According to DD-PBE0, an O vacancy in amorphous In-Ga-Zn oxide (In:Ga:Zn = 5:1:3) (21 sampled sites that can trap electrons, Fermi level at the conduction band minimum) (remark: a learned potential made the glass; not checked against measurements) has a proportion of sites with a stable charge of +2 of 57 % and a proportion of sites with a stable charge of 0 of 43 %.